Calculated properties

## aluminum nitride (AlN), K substituting for Al, charge +1, spin 3/2, about C3v symmetry, nucleus: N with 3 Al at 1.89 to 1.91 Å and 1 K at 2.33 Å, with the most spin, mean of 3 alike
r2SCAN on HSE06 geometries results
remark: a state with opposed spins is lower; the ground state is unsure
¹⁴N quadrupole coupling constant e²qQ/h: 4.97 MHz
spin-up minus spin-down electron count in the atom's Voronoi cell: 0.763 electrons